1. orthorhombic ScSi2 (Cmcm, no. 63), constrained to the ScGe2 lattice: HSE06 theoretical bandgap 0.00 eV